Computed values

Q: What does DFT (r2SCAN) give for MgAl2 [P63/mmc]?
A: The formation energy is 0.0 eV atom⁻¹.

Q: What does DFT (r2SCAN) give for Ca3Mg5Zn10 [Cc]?
A: The formation energy is -0.2 eV atom⁻¹.